{"formula": "AlAs2Ga3P2", "sg": "Cm, No. 8", "case": "(010) face, 9.8 Å film", "xc": "r2SCAN meta-GGA", "calculated Eg [eV]": 1.18}
{"formula": "monoclinic Ga2O3", "case": "(100) face, 6.0 Å film", "xc": "HSE06@PBE", "calculated Eg [eV]": 3.99, "expt.": "bulk Ga2O3 (β, C2/m): optical gap 4.7 eV (single crystal, (100) face, UV transmission)"}
{"formula": "RbKBrI", "sg": "P4/mmm", "xc": "HSE03", "calculated Eg [eV]": 4.80}
{"formula": "In", "case": "film, in (110) orientation,, about 15 Å thick, with Sb for the outermost In", "xc": "DFT-LDA", "calculated Eg [eV]": 0.00}
{"formula": "3R-InSe", "xc": "PBE+D3(BJ)", "calculated Eg [eV]": 0.29, "expt.": "band gap 1.25 eV (γ, single crystal, 298 K, PL peak energy, exfoliated multilayer flake about 20 nm thick, photoluminescence)"}
{"formula": "CsCl-type BrCs", "xc": "WC", "calculated Eg [eV]": 4.47, "expt.": "band gap 7.3 eV"}
{"formula": "diamond cubic Si", "sg": "Fd-3m", "case": "(001) surface, 9.6 Å film, hydrogen-capped", "xc": "HSEsol", "calculated Eg [eV]": 1.94, "expt.": "bulk Si (Fd-3m): band gap 1.1 eV (bulk)"}
{"formula": "GePt2SiZr2", "sg": "R3m, No. 160", "case": "(11-20) face, 8.7 Å film", "xc": "HSE06@PBE", "remark": "doubtful: the step to a band edge, which was taken from another method's bands, may not hold here", "calculated Eg [eV]": 0.24}